First-principles data

Ca2Ru2Ga2C (C2/m, No. 12) by r2SCAN -> plasma frequency 3.18 eV, root mean square (RMS) electron velocity on the Fermi surface 3.49 ×10⁵ m/s, interconnect figure of merit ρλ 18.2 ×10⁻¹⁶ Ω m², minimum plasma energy ħω_p 2.36 eV, highest plasma frequency ω_p in any direction 3.53 eV, ρ_0λ along the best axis 14.7 ×10⁻¹⁶ Ω m²
Y2Pd4CuAs3 (P-4m2) by r2SCAN -> plasma frequency 3.71 eV, root mean square (RMS) electron velocity on the Fermi surface 4.85 ×10⁵ m/s, interconnect figure of merit ρλ 18.7 ×10⁻¹⁶ Ω m², minimum plasma energy ħω_p 2.94 eV, highest plasma frequency ω_p in any direction 4.03 eV, ρ_0λ along the best axis 15.7 ×10⁻¹⁶ Ω m²
HgCd5O6 (C2/m) by r2SCAN -> plasma frequency 0.82 eV, root mean square (RMS) electron velocity on the Fermi surface 2.73 ×10⁵ m/s, interconnect figure of merit ρλ 313 ×10⁻¹⁶ Ω m², minimum plasma energy ħω_p 0.76 eV, highest plasma frequency ω_p in any direction 0.88 eV, ρ_0λ along the best axis 235 ×10⁻¹⁶ Ω m²
Sc3NiCu2 (Cmmm, No. 65) by r2SCAN -> plasma frequency 4.78 eV, root mean square (RMS) electron velocity on the Fermi surface 4.82 ×10⁵ m/s, interconnect figure of merit ρλ 11.0 ×10⁻¹⁶ Ω m², minimum plasma energy ħω_p 3.99 eV, highest plasma frequency ω_p in any direction 5.61 eV, ρ_0λ along the best axis 8.27 ×10⁻¹⁶ Ω m²
Sc3RhGa2AlSn2 (Amm2, No. 38) by r2SCAN -> plasma frequency 2.92 eV, root mean square (RMS) electron velocity on the Fermi surface 4.65 ×10⁵ m/s, interconnect figure of merit ρλ 27.7 ×10⁻¹⁶ Ω m², minimum plasma energy ħω_p 2.91 eV, highest plasma frequency ω_p in any direction 2.93 eV, ρ_0λ along the best axis 24.5 ×10⁻¹⁶ Ω m²
Mn5Ge3B (P63/mcm, No. 193) by r2SCAN -> plasma frequency 2.98 eV, root mean square (RMS) electron velocity on the Fermi surface 3.56 ×10⁵ m/s, interconnect figure of merit ρλ 21.6 ×10⁻¹⁶ Ω m², minimum plasma energy ħω_p 2.82 eV, highest plasma frequency ω_p in any direction 3.05 eV, ρ_0λ along the best axis 20.7 ×10⁻¹⁶ Ω m²
Y2ZrNbN4 (P2/m, No. 10) by r2SCAN -> plasma frequency 5.18 eV, root mean square (RMS) electron velocity on the Fermi surface 6.32 ×10⁵ m/s, interconnect figure of merit ρλ 12.2 ×10⁻¹⁶ Ω m², minimum plasma energy ħω_p 4.71 eV, highest plasma frequency ω_p in any direction 5.41 eV, ρ_0λ along the best axis 11.1 ×10⁻¹⁶ Ω m²
Ti4Mo2Au3C3 (C2/c, No. 15) by r2SCAN -> plasma frequency 2.36 eV, root mean square (RMS) electron velocity on the Fermi surface 2.52 ×10⁵ m/s, interconnect figure of merit ρλ 24.5 ×10⁻¹⁶ Ω m², minimum plasma energy ħω_p 1.40 eV, highest plasma frequency ω_p in any direction 2.76 eV, ρ_0λ along the best axis 18.9 ×10⁻¹⁶ Ω m²
Ba4GaBi4 (P42/nmc, No. 137) by r2SCAN+rVV10 -> plasma frequency 1.84 eV, root mean square (RMS) electron velocity on the Fermi surface 3.21 ×10⁵ m/s, interconnect figure of merit ρλ 48.3 ×10⁻¹⁶ Ω m², minimum plasma energy ħω_p 1.77 eV, highest plasma frequency ω_p in any direction 1.87 eV, ρ_0λ along the best axis 46.5 ×10⁻¹⁶ Ω m²
Fe2Pt (C2/m, No. 12) by r2SCAN -> plasma frequency 5.52 eV, root mean square (RMS) electron velocity on the Fermi surface 4.79 ×10⁵ m/s, interconnect figure of merit ρλ 11.1 ×10⁻¹⁶ Ω m², minimum plasma energy ħω_p 5.23 eV, highest plasma frequency ω_p in any direction 5.71 eV, ρ_0λ along the best axis 9.83 ×10⁻¹⁶ Ω m²
PdAsSe4 (P2/m, No. 10) by r2SCAN+rVV10 -> plasma frequency 2.70 eV, root mean square (RMS) electron velocity on the Fermi surface 3.82 ×10⁵ m/s, interconnect figure of merit ρλ 27.9 ×10⁻¹⁶ Ω m², minimum plasma energy ħω_p 2.51 eV, highest plasma frequency ω_p in any direction 2.86 eV, ρ_0λ along the best axis 24.7 ×10⁻¹⁶ Ω m²
CaAu4Al (Cmcm, No. 63) by r2SCAN -> plasma frequency 5.24 eV, root mean square (RMS) electron velocity on the Fermi surface 8.74 ×10⁵ m/s, interconnect figure of merit ρλ 16.3 ×10⁻¹⁶ Ω m², minimum plasma energy ħω_p 4.17 eV, highest plasma frequency ω_p in any direction 5.88 eV, ρ_0λ along the best axis 13.2 ×10⁻¹⁶ Ω m²
HfTa6Mo2 (C2/m) by r2SCAN -> plasma frequency 5.06 eV, root mean square (RMS) electron velocity on the Fermi surface 4.32 ×10⁵ m/s, interconnect figure of merit ρλ 8.71 ×10⁻¹⁶ Ω m², minimum plasma energy ħω_p 3.62 eV, highest plasma frequency ω_p in any direction 6.82 eV, ρ_0λ along the best axis 4.87 ×10⁻¹⁶ Ω m²
TaNi5Zn4 (P4/mmm, No. 123) by r2SCAN -> plasma frequency 5.04 eV, root mean square (RMS) electron velocity on the Fermi surface 5.34 ×10⁵ m/s, interconnect figure of merit ρλ 11.0 ×10⁻¹⁶ Ω m², minimum plasma energy ħω_p 4.88 eV, highest plasma frequency ω_p in any direction 5.36 eV, ρ_0λ along the best axis 10.9 ×10⁻¹⁶ Ω m²
SrCaCo (C2/m) by r2SCAN+rVV10 -> plasma frequency 1.29 eV, root mean square (RMS) electron velocity on the Fermi surface 2.08 ×10⁵ m/s, interconnect figure of merit ρλ 67.5 ×10⁻¹⁶ Ω m², minimum plasma energy ħω_p 1.13 eV, highest plasma frequency ω_p in any direction 1.52 eV, ρ_0λ along the best axis 52.5 ×10⁻¹⁶ Ω m²
ScCu4Si2 (P42/mnm, No. 136) by r2SCAN -> plasma frequency 3.83 eV, root mean square (RMS) electron velocity on the Fermi surface 4.58 ×10⁵ m/s, interconnect figure of merit ρλ 16.5 ×10⁻¹⁶ Ω m², minimum plasma energy ħω_p 3.28 eV, highest plasma frequency ω_p in any direction 4.73 eV, ρ_0λ along the best axis 11.6 ×10⁻¹⁶ Ω m²
Sc2Mg3Ag3 (R3m, No. 160) by r2SCAN -> plasma frequency 3.98 eV, root mean square (RMS) electron velocity on the Fermi surface 4.15 ×10⁵ m/s, interconnect figure of merit ρλ 14.4 ×10⁻¹⁶ Ω m², minimum plasma energy ħω_p 3.89 eV, highest plasma frequency ω_p in any direction 4.15 eV, ρ_0λ along the best axis 13.2 ×10⁻¹⁶ Ω m²
SrLaIr2Ga2 (P-3m1, No. 164) by r2SCAN -> plasma frequency 4.22 eV, root mean square (RMS) electron velocity on the Fermi surface 5.02 ×10⁵ m/s, interconnect figure of merit ρλ 15.3 ×10⁻¹⁶ Ω m², minimum plasma energy ħω_p 2.99 eV, highest plasma frequency ω_p in any direction 4.72 eV, ρ_0λ along the best axis 12.6 ×10⁻¹⁶ Ω m²
Hf4Se (I-42d) by r2SCAN -> plasma frequency 1.44 eV, root mean square (RMS) electron velocity on the Fermi surface 2.40 ×10⁵ m/s, interconnect figure of merit ρλ 67.1 ×10⁻¹⁶ Ω m², minimum plasma energy ħω_p 1.21 eV, highest plasma frequency ω_p in any direction 1.82 eV, ρ_0λ along the best axis 47.7 ×10⁻¹⁶ Ω m²
Ca2CuGe3 (Pmm2, No. 25) by r2SCAN -> plasma frequency 3.20 eV, root mean square (RMS) electron velocity on the Fermi surface 5.59 ×10⁵ m/s, interconnect figure of merit ρλ 28.5 ×10⁻¹⁶ Ω m², minimum plasma energy ħω_p 2.85 eV, highest plasma frequency ω_p in any direction 3.43 eV, ρ_0λ along the best axis 25.9 ×10⁻¹⁶ Ω m²
Eu2AuGe3 (Fmmm, No. 69) by r2SCAN -> plasma frequency 1.92 eV, root mean square (RMS) electron velocity on the Fermi surface 2.87 ×10⁵ m/s, interconnect figure of merit ρλ 42.6 ×10⁻¹⁶ Ω m², minimum plasma energy ħω_p 1.45 eV, highest plasma frequency ω_p in any direction 2.26 eV, ρ_0λ along the best axis 33.3 ×10⁻¹⁶ Ω m²
TaRu5 (P-62m) by r2SCAN -> plasma frequency 4.93 eV, root mean square (RMS) electron velocity on the Fermi surface 3.52 ×10⁵ m/s, interconnect figure of merit ρλ 7.66 ×10⁻¹⁶ Ω m², minimum plasma energy ħω_p 4.81 eV, highest plasma frequency ω_p in any direction 5.16 eV, ρ_0λ along the best axis 7.06 ×10⁻¹⁶ Ω m²
PdGa6 (Cmcm, No. 63) by r2SCAN -> plasma frequency 5.86 eV, root mean square (RMS) electron velocity on the Fermi surface 8.93 ×10⁵ m/s, interconnect figure of merit ρλ 13.5 ×10⁻¹⁶ Ω m², minimum plasma energy ħω_p 4.87 eV, highest plasma frequency ω_p in any direction 6.66 eV, ρ_0λ along the best axis 11.2 ×10⁻¹⁶ Ω m²
Ta2WMo (P4/mmm, No. 123) by r2SCAN -> plasma frequency 7.84 eV, root mean square (RMS) electron velocity on the Fermi surface 7.45 ×10⁵ m/s, interconnect figure of merit ρλ 6.84 ×10⁻¹⁶ Ω m²